Simulation summary

Ba2 Bi1 Ga1 O1 (P21/m) by r²SCAN+rVV10 => first-order pressure coefficient of the electronic gap -23.0 meV/GPa, calculated bandgap volume deformation potential αV 0.81 eV, calculated V(∂Eg^dir/∂V) 1.03 eV, bulk modulus under hydrostatic loading 35.4 GPa
Sr2TiO4 (P21/c) by r²SCAN => first-order pressure coefficient of the electronic gap 34.9 meV/GPa, calculated bandgap volume deformation potential αV -2.96 eV, calculated V(∂Eg^dir/∂V) -3.75 eV, bulk modulus under hydrostatic loading 84.6 GPa
CrCl2 (Pnnm) by r²SCAN+U => first-order pressure coefficient of the electronic gap -190 meV/GPa, calculated bandgap volume deformation potential αV 3.26 eV, calculated V(∂Eg^dir/∂V) 2.95 eV, fractional change in magnetic moment per fractional change in volume 0.08, bulk modulus under hydrostatic loading 17.2 GPa
Ca4 O10 Ti3 (I4/mmm) by r²SCAN => first-order pressure coefficient of the electronic gap 9.2 meV/GPa, calculated bandgap volume deformation potential αV -1.59 eV, calculated V(∂Eg^dir/∂V) -0.94 eV, bulk modulus under hydrostatic loading 174 GPa